DFT results

At the rev-vdW-DF2//r2SCAN+rVV10 level, the reaction Sn* + F* + Htfac(g) → Sn(tfac)* + HF(g) (tfac = trifluoroacetylacetonate) at a top Sn atom (originally bonded to 6 F) on SnF4 (001) (lateral cell area of 1.65 nm²) (remark: not checked against measurements) shows a reaction energy of the ligand's uptake of -0.19 eV. At the r2SCAN+rVV10 level, the reaction ZrBr* + F* + SiBr4(g) → ZrBr2* + SiFBr3(g) at a top Zr atom (originally bonded to 6 F) on amorphous-phase ZrF4 (lateral cell area of 1.39 nm²) (remark: not checked against measurements; one site of one small amorphous model) shows a reaction energy of the ligand's uptake of 0.12 eV.